Simulation summary

MnCoS (space group P4_2/mmc) by BLYP → average DOS within approximately ±0.4 eV of the Fermi level 0.770 states/eV per atom, spin polarization near E_F 15.85 %, largest single-site spin moment (m_max) 3.345 Bohr magnetons
K3BiNb2O9 (space group P4mm), +1.2% biaxial strain in the (001) plane by PBE → average DOS within approximately ±0.4 eV of the Fermi level 0.165 states/eV per atom, half-trace of the in-plane stress tensor (compression negative) 3.832 GPa